First-principles data

Calculations on the gas-phase dissociation MoO2H(iPr-amd)⁻ → MoO2H⁻ + iPr-amd (iPr-amd: N,N'-diisopropylacetamidinato) with ωB97M-V//ωB97X-D3(BJ) (remark: not checked against measurements) yield a dissociation energy at 0 K of 3.36 eV.

Calculations on Ca$_5$Zr$_4$O$_{13}$ (Cmc2$_1$, No. 36) with GGA-PBEsol (remark: not checked against measurements) yield a static dielectric constant (at 0 K) of 30.

Calculations on an O atom (bonded to 3 In; 2.00 Å from the defect) at interstitial H (charge -1; as a hydroxyl; nearest metals In at 2.6 Å, In at 2.7 Å, In at 2.9 Å, In at 3.2 Å and In at 3.2 Å) in amorphous In$_2$O$_3$ with r²SCAN (remark: not checked against measurements; a learned potential made the glass; metals trap two of the electrons, and in HSE06 such forms are almost never as stable as charge +1; includes a lasting rearrangement of the glass; without the cell's charged background, about 0.2 eV higher per unit of positive charge; with the core hole its sign may differ) yield an initial-state O 1s binding-energy shift (relative to its element's mean in the defect-free film) of -0.12 eV and an initial-state O 1s binding-energy shift (relative to the same atom without the defect) of 0.40 eV.

Calculations on Br-doped wurtzite CdS (P6₃mc) with 6.25% of the S sites replaced by Br (1.2×10²¹ cm⁻³) (non-SOC calculation, ordered array of charge-neutral dopants, undoped r2SCAN+rVV10 cell parameters) with r²SCAN (remark: not checked against measurements) yield a shift of the valence band edge on doping (aligned at the host's cores) of -0.039 eV, a spectral weight kept by the valence band edge of 87 %, a share of the valence band edge on Br of 0.5 %, a shift of the conduction band edge on doping (aligned at the host's cores) of -0.112 eV, a spectral weight kept by the conduction band edge of 99 % and a share of the conduction band edge on Br of 1.8 %.

With r²SCAN, we obtain for an O atom (neighbours Ga at 1.80 Å (which has 4 O), Ga at 2.00 Å (5 O), In at 2.15 Å (6 O); 3.67 Å from the defect) at an O vacancy holding one H (charge -1; as H on metal; the missing O was bonded to 1 In, 2 Ga and 1 Zn; nearest metals Ga at 1.7 Å, Zn at 2.1 Å, In at 2.3 Å, Ga at 2.6 Å and Ga at 3.4 Å) in amorphous In-Ga-Zn-O (In:Ga:Zn = 1:4:1) (remark: such values missed their lab check; a learned potential made the glass; metals trap two of the electrons, and in HSE06 such forms are almost never as stable as charge +1; includes a lasting rearrangement of the glass; the sign means little, as η is near 1) a quadrupole coupling C_Q of ¹⁷O of -5.11 MHz and a field-gradient asymmetry η of 0.93.

Calculations on the gas-phase protolysis TiCpCl3 + CH3OH → Ti(CH3O)Cl3 + CpH with ωB97X-D3(BJ) yield an activation entropy at 298 K and 1 bar (from separated reactants, singlet path) of -176.9 J/(mol K) and a zero-point contribution to the activation enthalpy (from separated reactants, singlet path) of -11.6 kJ/mol.

With PBEsol on r2SCAN geometries, we obtain for a rhodium substitutional on zirconium (Rh$_{Zr}$) in ZrN (Fm-3m, No. 225) (chemical potentials bounded by the elemental phases or spontaneous vacancy formation, competing compounds not considered) (remark: not checked against measurements) a solution energy (Zr-rich, Rh from bulk Rh) of 4.38 eV and a solution energy (N-rich, Rh from bulk Rh) of 1.41 eV.

Calculations on the reaction Si-O + NH3 → Si-NH2 + H-O of one molecule with one Si-O bond in amorphous SiO2 of low density (at one 1.63 Å bond picked as typical, with the attacked Si bonded to 4 O, and the leaving O to 2 Si at an angle of 127° to the bond) with r2SCAN on r2SCAN+rVV10 geometries (remark: not checked against measurements; the glass is a bond-switching model; other bonds change too) yield an energy of the molecule beside the bond before it reacts (relative to the free gas and the empty glass) of -0.33 eV.

With CCSD(T)//ωB97X-D3(BJ), we obtain for the gas-phase dissociative ionization e⁻ + Ir(NMe2) → Ir + NMe2⁺ (rearranged) + 2 e⁻ (remark: not checked against measurements) a thermochemical threshold energy at 0 K of 8.62 eV.

With r2SCAN+rVV10 on r2SCAN geometries, we obtain for one impact of a neutral 25 eV Ar atom on free monolayer of h-BN (incident along the normal, on a line that passes 0.71 Å from B at the top and 0.73 Å from N at the top, slab at 0 K, at the moment of the greatest force on the projectile) (remark: not checked against measurements; one trajectory, not a mean) a potential energy (relative to the slab at rest and the projectile far away) of 11.76 eV.

With r2SCAN+rVV10//rev-vdW-DF2, we obtain for Al(C$_2$H$_5$)$_2$Cl adsorbed on θ-CuAl$_2$(001) with Al termination (remark: the same calculation in rev-vdW-DF2 missed its lab check on binding energies) a harmonic free energy of adsorption at 10 Pa (200 °C) of -0.29 eV, a harmonic free energy of adsorption at 10 Pa (300 °C) of -0.02 eV and a harmonic free energy of adsorption at 10 Pa (400 °C) of 0.24 eV.

Calculations on Si-O bond breaking in the Al silicate model anion SiF$_3$-OAl(OH)$_3$⁻ by H$_3$PO$_4$ in aqueous solution (with 3 extra explicit water molecules and 1 M etchant, via an associative route) with ωB97M-V/SMD//B3LYP-D4 (remark: this method missed its lab check; includes the metal's uptake of water; the metal may hold too few waters; forms with a further bridge, which can be much lower, were left out) yield a Gibbs energy of the fourth transition state relative to the separated reactants (H transfer, 25 °C) of -1.0 kJ/mol, a Gibbs energy of the fourth intermediate relative to the separated reactants (adduct, 25 °C) of -3.5 kJ/mol, a Gibbs energy of the fifth transition state relative to the separated reactants (Si-O breaks, 25 °C) of 27.7 kJ/mol and a Gibbs energy of the product complex relative to the separated reactants (25 °C) of -1.4 kJ/mol.

With r2SCAN+rVV10 on r2SCAN geometries, we obtain for the recoil ejection of Ge from the surface of initially clean asymmetric-dimer Ge(100)-p(2×2) with O added to a coverage of 0.8 × 10¹⁴ atoms/cm² (θ = 0° kick along the outward normal to Ge, anchored by 2 Ge-Ge and 1 Ge-O bonds, 0.07 Å below the highest atom, 1.28 nm² cell, 0 K) (remark: the same calculation in r2SCAN missed its lab check on differences between elements' cohesive energies) a frozen-atom removal energy (to take neutral Ge far away with every atom frozen) of 5.91 eV.

Calculations on a silicon–hydrogen defect pair (Si$_{Ga}$–H$_{i}$) in zincblende GaP (F-43m, No. 216) (charge +1, spin 1/2, about C3v symmetry, nucleus: P with 1 H at 1.62 Å and 3 Ga at 2.34 Å, with the most spin) with DD-PBE0 on HSE06 geometries (remark: this charge is never the stable one) yield a net spin on the atom (in its Voronoi cell) of 0.347 electrons.

With r2SCAN+rVV10, we obtain for the Ru(10-10) surface carrying 8.7 adsorbed chlorine atoms per nm², with no termination before adsorption (0.92 nm² slab cell) (remark: from a provisional projection; r2SCAN+rVV10's magnetism here may be an artefact) a mean ICOHP of the intact back bonds to Ru before the modification (surface Ru bonded to 1 Cl of the added atoms) of -1.56 eV and a mean ICOHP of the intact back bonds to Ru after the modification (surface Ru bonded to 1 Cl of the added atoms) of -1.53 eV.

Calculations on the gas-phase dissociative electron attachment e⁻ + BMe2(SiMe3) → BMe(SiMe3) + CH3⁻ with B2GP-PLYP-D3(BJ)//ωB97X-D3(BJ) (remark: not checked against measurements) yield a thermochemical threshold energy at 0 K of 4.20 eV.

With RPBE//rev-vdW-DF2, we obtain for the reaction TiCl4(g) + 5/2 SiH3N(CH3)2(g) → TiSi2(s) + 5/2 CH3NCH2(g) + 1/2 SiCl2(g) + 7/2 H2(g) + 3 HCl(g) (remark: this method missed its lab check, putting depositions too far uphill) an electronic reaction energy of 6.03 eV, a reaction free energy with each gas at 1 bar (200 °C) of 1.85 eV, a reaction free energy with each gas at 1 bar (300 °C) of 1.10 eV and a reaction free energy with each gas at 1 bar (400 °C) of 0.35 eV.

Calculations on Si–Si bond oxidation in SiF$_3$-SiH$_3$ (Si cluster model) by aqueous ClO⁻ (multistep oxidation in 1 M etchant with 3 extra explicit solvent waters) with ωB97M-V/C-PCM//B3LYP-D4 (remark: this method missed its lab check; the change with temperature is unreliable; only the oxidant's O transfer was searched, and its Cl transfer may be much faster) yield a log10 of the Eyring rate per bond in s⁻¹ (80 °C, 1 mol/L of etchant) of 3.6.

With r²SCAN, we obtain for Sn on Ti's site in TiC (Fm-3m) (rich limits set by the pure elements or spontaneous vacancies, ignoring other compounds) (remark: not checked against measurements) a solution energy (Ti-rich, Sn from bulk Sn) of 5.23 eV and a solution energy (C-rich, Sn from bulk Sn) of 4.43 eV.

Calculations on the etch step (*C)3Si• + CH3Cl(g) → (*C)3SiCl + CH3(g) (the dangling bond taking Cl from CH3Cl) on (0001)-oriented 4H-SiC in which every outermost silicon atom carries one hydrogen atom (A$_{cell}$ = 0.98 nm²) with rev-vdW-DF2//r2SCAN+rVV10 (remark: not checked against measurements; on the hexagonally stacked one of this polytype's two terraces) yield an adsorption energy before reaction (negative if bound) of -0.21 eV, a reaction energy (from the separated reactants to the separated products) of -0.94 eV, a reaction energy (from the separated reactants to the adsorbed products, before desorption) of -1.04 eV and a desorption energy of the gaseous product of 0.10 eV.

With G0W0@ωB97X-D3(BJ)//ωB97X-D3(BJ), we obtain for gaseous TaF3(OH) (name: trifluoro(hydroxo)tantalum) (remark: not checked against measurements) a binding energy of occupied level 7 (counted from the highest, with levels of like energy grouped) of 16.0 eV, a binding energy of occupied level 8 (counted from the highest, with levels of like energy grouped) of 16.4 eV, a binding energy of occupied level 9 (counted from the highest, with levels of like energy grouped) of 17.0 eV, a binding energy of occupied level 10 (counted from the highest, with levels of like energy grouped) of 18.8 eV, a binding energy of occupied level 11 (counted from the highest, with levels of like energy grouped) of 31.6 eV and a binding energy of occupied level 12 (counted from the highest, with levels of like energy grouped) of 36.1 eV.

Calculations on a tungsten–vacancy defect pair (W$_{In}$–V$_{Zn}$) in InGaZnO$_4$ (P2/m, No. 10) (Ga and Zn ordered in rows, charge 0, spin 1/2, on the In site with 6 O at a mean 2.19 Å, about C1 symmetry, nucleus: In with 6 O at 2.15 to 2.23 Å, 3.34 Å from the atom with the most spin) with DD-PBE0 on HSE06 geometries (remark: sensitive to the k-mesh) yield a quadrupole coupling eQVzz/h of ¹¹⁵In of 210 MHz and a net spin on the atom (in its Voronoi cell) of 0.016 electrons.

With HSE06 on r2SCAN geometries, we obtain for an O atom (bonded to 1 In and 2 Ga; 3.66 Å from the defect) at interstitial H (charge -1; as H on metal; nearest metals Ga at 1.7 Å, In at 1.9 Å, Ga at 2.9 Å, Ga at 3.0 Å and In at 3.5 Å) in amorphous In-Ga oxide (In:Ga = 1:1) (remark: such values missed their lab check; a learned potential made the glass; usually not the lowest form at this charge) a quadrupole coupling C_Q of ¹⁷O of 5.29 MHz.

Calculations on the reactant complex of the gas-phase reaction CoCp2 + Si(OH)3(Si(OH)3) → Co(Si(OH)3)Cp + Si(OH)3(cyclo[CHCHCHCHCH]) (doublet; second reactant: a molecular model of an oxygen vacancy, which is an Si-Si bond; surface modeled: silica) with ωB97M-V//ωB97X-D3(BJ) (remark: not checked against measurements) yield an enthalpy at 298 K relative to the separated reactants of -27.0 kJ/mol.

With r²SCAN, we obtain for a Zn atom (neighbours O at 1.89, 1.90, 2.07 and 2.12 Å; nearest metal Zn at 2.89 Å; 2.42 Å from the defect) at interstitial H (charge +1; as a hydroxyl; nearest metals Zn at 2.4 Å, Zn at 2.5 Å, In at 2.7 Å, In at 2.7 Å and Zn at 3.0 Å) in amorphous In-Zn-O with In:Zn = 1:2 (remark: such values missed their lab check; a learned potential made the glass) a quadrupole coupling C_Q of ⁶⁷Zn of -30.0 MHz and a field-gradient asymmetry η of 0.38.

Calculations on a cadmium substitutional on nickel (Cd$_{Ni}$) in NiAl (Pm-3m, No. 221) (chemical potentials bounded by the elemental phases or spontaneous vacancy formation, competing compounds not considered) with RPBE on r2SCAN geometries (remark: not checked against measurements) yield a solution energy (Ni-rich, Cd from bulk Cd) of 2.65 eV and a solution energy (Al-rich, Cd from bulk Cd) of 1.61 eV.

Calculations on a Br atom (bonded to Hf, and to Ti of the surface; one of 4 alike) of intact adsorbed HfBr4 on hydroxylated anatase TiO2(001), with 4.7 terminal OH per nm² (coverage 0.78 per nm²) with r2SCAN ΔSCF on r2SCAN+rVV10 geometries (remark: its lab check passed, but had no case like this; the real surface's full reconstruction is left out) yield a core-level Br 3d5/2 binding energy (from the vacuum level of the adsorbate-free surface, calibrated to one measured line) of 74.11 eV.

With HSE06 on r2SCAN+rVV10 geometries, we obtain for cobalt-doped ZnO, hexagonal BN-like polymorph with planarity enforced, 16.7% cation-site doping (cell and ions relaxed to zero stress, single Zn$_{40}$Co$_8$O$_{48}$ SQS cell) (remark: not checked against measurements; a structure has almost no gap, so the k-mesh may be too coarse) an energy relative to the wurtzite phase of 135.3 meV per formula unit.

With LAK on r2SCAN geometries, we obtain for a Ga atom (neighbours O at 1.82, 1.82 and 1.91 Å; H at 1.56 Å; nearest metal In at 3.01 Å; 1.56 Å from the defect) at an O vacancy holding one H (charge +1; as H on metal; the missing O was bonded to 2 In, 1 Ga and 1 Zn; nearest metals Ga at 1.7 Å, In at 2.2 Å, In at 2.3 Å, Zn at 2.7 Å and Ga at 3.2 Å) in amorphous In-Ga-Zn-O (In:Ga:Zn = 3:1:1) (remark: such values missed their lab check; a learned potential made the glass; includes a lasting rearrangement of the glass) a quadrupole coupling C_Q of ⁷¹Ga of 23.8 MHz and a field-gradient asymmetry η of 0.46.

Calculations on Cp–SiI$_2$ bond breaking, cyclo[CH(SiI$_2$)CHCHCHCH]* → (Cp)* + SiI$_2$*, on Mo/Si-terminated tetragonal MoSi$_2$ (110) with optB88-vdW//rev-vdW-DF2 (remark: not checked against measurements) yield a reaction energy (each species adsorbed separately) of 0.34 eV.

Calculations on Al on Ge's site next to Si on Ge's site in α-quartz GeO2 (P3121) (charge +1, spin 1, about C1 symmetry, nucleus: Al with 4 O at 1.68 to 1.84 Å, part of the defect, 1.84 Å from the atom with the most spin) with HSE06 (remark: the isotropic part lacks core polarization) yield an isotropic ²⁷Al hyperfine coupling a of -24.2 MHz and an axial ²⁷Al hyperfine coupling b (A∥ = a + 2b) of -0.77 MHz.

Calculations on the reaction N-Zr(C5H5)(NMe2)2* + N2H4 → N-Zr(C5H5)(NMe2)(NHNH2)* + HNMe2 (co-reactant's ligand exchange; following N-H* + ZrCp(NMe2)3 → N-Zr(C5H5)(NMe2)2* + HNMe2; the grafted Zr is bonded to one NH of the surface) on β-Si$_3$N$_4$(0001) (NH$_2$: 6.0/nm², NH: 6.0/nm²) (A$_{cell}$ = 1.50 nm²) with transition-state theory on HSE06-D3(BJ)//r2SCAN+rVV10 with a ωB97M-V cluster correction (remark: r2SCAN+rVV10 missed its lab check on barriers) yield a log10 of the rate of crossing the barrier in s⁻¹ (from the gas at 1 Torr, per free site, 100 °C) of -3.8, a log10 of the rate of crossing the barrier in s⁻¹ (from the gas at 1 Torr, per free site, 200 °C) of -2.7, a log10 of the rate of crossing the barrier in s⁻¹ (from the gas at 1 Torr, per free site, 300 °C) of -1.9, a log10 of the rate of crossing the barrier in s⁻¹ (from the gas at 1 Torr, per free site, 400 °C) of -1.3, a log10 of the rate constant of crossing the barrier in s⁻¹ (from the adsorbed state, 100 °C) of 0.8 and a log10 of the rate constant of crossing the barrier in s⁻¹ (from the adsorbed state, 200 °C) of 3.1.